First-principles data

| Formula | Symmetry | Method | Result |
|---|---|---|---|
| orthorhombic Cu<sub>2</sub>SiS<sub>3</sub> | Cmc2<sub>1</sub>, no. 36 | r²SCAN | elastic stiffness C11 142 GPa; elastic stiffness C12 65.0 GPa; elastic stiffness C13 50.4 GPa; elastic stiffness C22 142 GPa; elastic stiffness C23 51.8 GPa; elastic stiffness C33 179 GPa |
| monoclinic AgMgP<sub>2</sub>O<sub>7</sub> | C2, no. 5 | r2SCAN and HSE06 | elastic stiffness C44 73.6 GPa; elastic stiffness C55 66.7 GPa; elastic stiffness C66 42.1 GPa; elastic stiffness C15 8.3 GPa; elastic stiffness C25 32.5 GPa; elastic stiffness C35 32.3 GPa |
| rhombohedral Zn<sub>3</sub>GaAlSe<sub>6</sub> | R3, no. 146 | r²SCAN | elastic stiffness C11 78.0 GPa; elastic stiffness C12 30.5 GPa; elastic stiffness C13 23.3 GPa; elastic stiffness C33 108 GPa; elastic stiffness C44 23.4 GPa; elastic stiffness C14 0.1 GPa |
| orthorhombic Sm<sub>3</sub>GaO<sub>6</sub> | Cmc2<sub>1</sub>, no. 36 | r²SCAN | elastic stiffness C11 243 GPa; elastic stiffness C12 84.6 GPa; elastic stiffness C13 95.8 GPa; elastic stiffness C22 234 GPa; elastic stiffness C23 95.3 GPa; elastic stiffness C33 283 GPa |
| rhombohedral Mg<sub>2</sub>ZnMoO<sub>6</sub> | R3, no. 146 | r²SCAN | elastic stiffness C11 239 GPa; elastic stiffness C12 89.1 GPa; elastic stiffness C13 19.4 GPa; elastic stiffness C33 123 GPa; elastic stiffness C44 40.3 GPa; elastic stiffness C14 16.2 GPa |
| rhombohedral WS<sub>2</sub> | - | r2SCAN+rVV10 and r2SCAN | elastic stiffness C11 257 GPa; elastic stiffness C12 60.2 GPa; elastic stiffness C13 12.8 GPa; elastic stiffness C33 44.2 GPa; elastic stiffness C44 15.0 GPa; elastic stiffness C14 3.6 GPa |
| orthorhombic BaCu(PO<sub>4</sub>)F | P2<sub>1</sub>2<sub>1</sub>2<sub>1</sub>, no. 19 | r2SCAN and HSE06 | elastic stiffness C11 107 GPa; elastic stiffness C12 58.0 GPa; elastic stiffness C13 64.9 GPa; elastic stiffness C22 153 GPa; elastic stiffness C23 62.5 GPa; elastic stiffness C33 143 GPa |
| tetragonal AgGaGeSe<sub>4</sub> | I-4, no. 82 | r2SCAN+rVV10 and r2SCAN | elastic stiffness C16 0.1 GPa |
| monoclinic SrMg<sub>3</sub>SnN<sub>4</sub> | Cm, no. 8 | r²SCAN | elastic stiffness C44 52.8 GPa; elastic stiffness C55 78.3 GPa; elastic stiffness C66 48.6 GPa; elastic stiffness C15 16.8 GPa; elastic stiffness C25 -2.6 GPa; elastic stiffness C35 2.4 GPa |
| orthorhombic CdGeAsP | I2<sub>1</sub>2<sub>1</sub>2<sub>1</sub>, no. 24 | r²SCAN | elastic stiffness C11 99.4 GPa; elastic stiffness C12 50.1 GPa; elastic stiffness C13 53.1 GPa; elastic stiffness C22 104 GPa; elastic stiffness C23 53.5 GPa; elastic stiffness C33 90.7 GPa |
| orthorhombic Ag<sub>3</sub>TaSe<sub>2</sub>S<sub>2</sub> | Cmm2, no. 35 | r2SCAN+rVV10 and r2SCAN | elastic stiffness C44 6.0 GPa; elastic stiffness C55 5.4 GPa; elastic stiffness C66 20.8 GPa |
| orthorhombic CuBSeS | I2<sub>1</sub>2<sub>1</sub>2<sub>1</sub>, no. 24 | r²SCAN | elastic stiffness C44 79.1 GPa; elastic stiffness C55 71.8 GPa; elastic stiffness C66 82.3 GPa |